Calculated properties

Task: estimate the DFT-PBEsol result for Ca4PSbO (#107) ((001) biaxial strain, ε = +1.6%).
Answer: CBM effective mass 0.25 m_e

Q: What does DFT-r2SCAN give for NbCl2Br2 (#8)?
A: The CBM effective mass is 1.78 m_e.